First-principles data

Formula & Symmetry & Case & Functional & Remark & Result \\
\hline
(10-14) facet of MgCl2 & - & reaction Mg* + 2 Cl* + iPrOH(g) → Mg vacancy + MgCl(OiPr)(g) + HCl(g) at a top Mg atom (originally bonded to 5 Cl), A = 1.56 nm² per surface cell & rev-vdW-DF2//r2SCAN+rVV10 & r2SCAN+rVV10 missed its lab check on which materials etch & net reaction energy per atom removed 3.84 eV \\
platinum & Fm-3m & slip by 1/6[11-2] on (111), next to a pre-existing ISF, as in twin formation & DFT (r2SCAN) & not checked against measurements & γ_usf above the defect-free crystal, relaxed only along the plane normal 416 mJ/m²; fractional slip displacement at the energy maximum, relaxed only along the plane normal 0.5; theoretical shear strength from the maximum slope of the γ-surface slip path, with relaxation only perpendicular to the slip plane 1.81 GPa; generalized stacking fault energy (GSFE) at the end of the slip path, referenced to the perfect crystal, relaxed only normal to the fault plane 338 mJ/m² \\
(110) surface of molybdenum with a 2×1 superstructure of oxygen in threefold hollows at half-monolayer coverage & - & O atom (bonded to S, and to Mo of the surface) of intact adsorbed MeSO3H, adsorption density 0.89 nm⁻² & RPBE ΔSCF on r2SCAN+rVV10 geometries & not checked against measurements; at best metastable, as a reacted form is lower & core-level O 1s binding-energy shift (relative to O bonded to S in gaseous MeSO3H, after adding the adsorbate-free surface's work function) -1.29 eV \\
monoclinic HfO2 & P21/c & P on Hf's site, net spin 0 μB at charge +1 and 1 μB at charge 0, in a metastable form at charge +1 & DD-r2SCAN & one charge is never the lowest (negative U); the carrier changes its orbital on the way; one vibration describes it poorly; from an extrapolated curve; such barriers missed their lab check, and real ones can be far lower & classical barrier to electron trapping by the defect in charge state +1, from configuration-coordinate curves 0.13 eV; Marcus activation energy for electron capture by the defect in charge state +1 0.01 eV \\
Si2Cl6_ad → 2 SiCl3_ad on Co/Si-terminated CoSi(100) & - & - & harmonic transition-state theory on RPBE//rev-vdW-DF2 & - & common logarithm of the rate constant of the back reaction in s⁻¹ per site, at 300 °C and unit coverages -4.1; log10 of the reaction probability per incident gas molecule at 300 °C -10.3 \\
aqueous cleavage of the Si-Si bond of Si(BH3⁻)(SiH3)(OH)-SiH3 (a cluster model of silicon with boron) by F⁻ & - & direct reaction in 1 M etchant without forming an adduct, 3 extra explicit solvent waters & LC-ωPBE-D3(BJ)/SMD//B3LYP-D4 & this method missed its lab check; the change with temperature is unreliable; continuum solvation is poor at so high a charge & log₁₀(k_TST/s⁻¹) per bond (80 °C, [etchant] = 1 M) -4.0 \\
Al–acac cleavage in Al(N(CH3)2)(acac)* forming Al(N(CH3)2)* and acac* on the Al/Co-terminated (110) surface of CoAl & - & acac: acetylacetonate & rev-vdW-DF2 & this method missed its lab check; DFT didn't follow the whole path & activation energy (E_a) relative to the adsorbed reactant state 0.97 eV \\
NbSi2 & P6422 & (0001) surface & rev-vdW-DF2 & not checked against measurements & γ_surf 2.50 J m-2 \\
a-InGaZnO4 cooled at a rate of 3 × 10¹² K/s & - & O atom (bonded to 2 In and 1 Ga; 3.13 Å from the defect) at an O vacancy (charge +2; the missing O was bonded to 1 In, 1 Ga and 1 Zn; nearest metals Zn at 2.2 Å, Ga at 2.5 Å, In at 2.7 Å, Ga at 3.2 Å and In at 3.4 Å) & DFT (r2SCAN) & such values missed their lab check; a learned potential made the glass & C_Q(¹⁷O) 5.18 MHz; quadrupolar asymmetry parameter η_Q 0.65 \\
zinc-blende AlP & F-43m & interstitial Na, with the pure elements as reservoirs & hybrid DFT (HSE06) & a lower state may be missing; not checked against measurements & defect formation energy with E_F halfway between the VBM and CBM 1.10 eV; thermodynamically stable charge state at E_F = E_VBM + E_g/2 1 e; defect formation energy of the +1 charge state for E_F at the valence band edge -0.04 eV \\
SiH3Br* → SiH2Br* + H* on C49 TiSi2(021) (Si-terminated, a < c < b setting) & - & - & harmonic transition-state theory on r2SCAN+rVV10//rev-vdW-DF2 & the same calculation in rev-vdW-DF2 missed its lab check on barriers; the saddle has no imaginary mode on a rigid slab & log10 of the forward rate coefficient in s⁻¹ at 200 °C 12.5; log10 of the forward rate coefficient in s⁻¹ at 300 °C 12.5; log10 of the forward rate coefficient in s⁻¹ at 400 °C 12.4; common logarithm of the rate constant of the back reaction in s⁻¹ per site, at 300 °C and unit coverages 1.5; log10 of the reaction probability per incident gas molecule at 300 °C -1.2 \\
SiCl3(CH2CH2CH3)···Si(OH)(OSiH3)3 pre-reactive complex leading to Si(OSiH3)3(OSiCl2(CH2CH2CH3)) + HCl in the gas phase & - & singlet; second reactant: a molecular model of a lone silanol; surface modeled: silica & ωB97X-D3(BJ) & - & ΔS with respect to the free reactants at 298 K and 1 bar -195.9 J/(mol K); sum of Hirshfeld charges on the atoms of the first reactant 0.11 e \\